Sr2TiSnO6 [No. 123] by MACE-MPA-0 (machine-learned potential) → minimum optical phonon frequency ω_min at the Γ point (imaginary modes negative) -212.1 cm^-1
SrVBi2 [No. 139], ε_biax = -1.5% in the (001) plane, all other strains zero by SevenNet-0 (machine-learned potential) → energy difference ΔE with respect to the unstrained lattice 4.426 meV/atom, mean in-plane stress σ∥ (positive = tensile) -1.629 GPa
TaNbMo2Al12 [No. 47], -3.6% uniaxial deformation along [100], cell otherwise fixed by MACE-MPA-0 (machine-learned potential) → energy difference ΔE with respect to the unstrained lattice 15.40 meV/atom, σ (uniaxial, tension positive) -9.277 GPa
Mg2CdWSe6 [No. 44] by HSE06@PBE → calculated direct gap Eg,dir 1.129 eV
Cd3MnAs2I2 [No. 156], FM state by LDA → maximum spin magnetic moment on a single atom 3.895 μ_B
Hf3TiC4 [No. 65] by PBEsol → electronic density of states near the Fermi level (within about 0.2 eV) 0.144 states/eV per atom
GaAl3N4 [No. 215], (001) biaxial strain, ε = -0.8% by PET-OMat-S (machine-learned potential) → cell volume per atom 10.8 Å³/atom
Cd2HgSe3 [No. 119] by PBEsol (remark: without LO-TO splitting) → top zone-centre optical mode 182 cm^-1
Li4EuLu3Sn4 [P63mc] by PBE+U → a-axis lattice constant 9.442 Å, c 7.244 Å
TiSnTeSSe2, ultrathin sheet, both in-plane lattice constants changed by +1% by HSE06 (remark: doubtful: the step to a band edge, which was taken from another method's bands, may not hold here) → ionization energy 5.98 eV
Ca2OsH6 [Fm-3m], -1% biaxial strain in the (110) plane by r2SCAN → energy difference ΔE with respect to the unstrained lattice 0.898 meV/atom, mean in-plane stress σ∥ (positive = tensile) -1.385 GPa
Al4SbAs3 [No. 215], (001) biaxial strain, ε = +1.5% by r2SCAN → minimum optical phonon frequency ω_min at the Γ point (imaginary modes negative) 91.83 cm^-1
NbMoSSe3 [No. 156] by r2SCAN+rVV10 (remark: doubtful: it includes the strain energy of another functional's geometry) → ΔEf -0.90 eV/atom
PtCuSn2 [P-3m1] by optB86b-vdW → electronic density of states near the Fermi level (within about 0.2 eV) 0.374 states/eV per atom, average electron speed at the Fermi level 9.075 10⁵ m/s
ZrNbRu2Si2 [No. 6] by SCAN → cell volume per atom 15.1 Å³/atom
MgMnBi [F-43m] by PW91 → calculated Eg 0.00 eV
ScB2N3 [No. 156], same cell size and shape as AlB2N3 by r2SCAN → calculated direct gap Eg,dir 1.831 eV
K6NbPSe8 [No. 146] by PBE → orientationally averaged effective hole mass (harmonic average) 1.331 m_0
AuInS2 [No. 156] by PBE → calculated Eg 0.00 eV
CoNi3Si8 [No. 12], +1.5% uniaxial deformation along [010], cell otherwise fixed by PBEsol → ⟨dNN⟩ 2.308 Å, shortest Si–X distance (X in the first shell) 2.293 Å, longest Si–neighbour distance in the first coordination sphere 2.709 Å
FeGeO3 [C2/c] by PBE → shortest Fe–X distance (X in the first shell) 1.949 Å, longest Fe–neighbour distance in the first coordination sphere 2.222 Å
AgAu3O2 [No. 166], (0001) biaxial strain, ε = +0.75% by revPBE → electron effective mass m* 0.91 m_0
InGaSeTe [No. 160], ε_biax = -3% in the (0001) plane, all other strains zero by PBE+D3(BJ) → ⟨dNN⟩ 2.607 Å, shortest Te–X distance (X in the first shell) 2.775 Å, longest Te–neighbour distance in the first coordination sphere 2.775 Å
Pt2GeSi [No. 4] by PET-OMat-S (machine-learned potential) → minimum optical phonon frequency ω_min at the Γ point (imaginary modes negative) 38.74 cm^-1
wurtzite GaN [P63mc] by HSE06 → calculated direct gap Eg,dir 2.977 eV [lab value: band gap 3.42 eV (wurtzite)]
wurtzite ZnSe [No. 186], (0001) biaxial strain, ε = +2% by HSE06@PBE → calculated direct gap Eg,dir 2.277 eV [lab value: unstrained ZnSe (wurtzite, P63mc): band gap 2.8 eV]
CuAlTi2O6 [R3], -2.25% biaxial strain in the (0001) plane by r2SCAN (remark: doubtful) → low-frequency dielectric constant 24.1
Ca2ZrSnO6 [No. 160], same cell size and shape as Pb2ZrSnO6 by PBEsol → orientationally averaged effective hole mass (harmonic average) 1.460 m_0
HfVCSi [No. 160] by PBE → electronic density of states near the Fermi level (within about 0.2 eV) 0.664 states/eV per atom, average electron speed at the Fermi level 2.960 10⁵ m/s, spin polarization near the Fermi level -0.29 %, maximum spin magnetic moment on a single atom 0.381 μ_B
CuPt7 [No. 225], +1% uniaxial deformation along [110] by EAM (force field) → energy difference ΔE with respect to the unstrained lattice 0.945 meV/atom, σ (uniaxial, tension positive) 2.060 GPa
In2GaP2As [No. 44] by HSE06@PBE → calculated Eg 1.25 eV
Cd6Te5Se [No. 157], (0001) biaxial strain, ε = +1.6% by PBE → calculated direct gap Eg,dir 0.495 eV